Task: estimate the r²SCAN with HSE06 band edges result for amorphous HfO2 covered by Ti3Tc (remark: a learned potential made the glass; doubtful).
Answer: hole Schottky barrier 4.25 eV